| Compound | Symmetry | Theory | Remark | Lowest optical phonon at the zone centre (negative if imaginary) [cm⁻¹] |
|---|---|---|---|---|
| Sc4In2O | I4/mmm | SevenNet-0 (machine-learned potential) | doubtful: it relaxed to a cell whose proportions differ from the given one's by over 8% | -36.88 |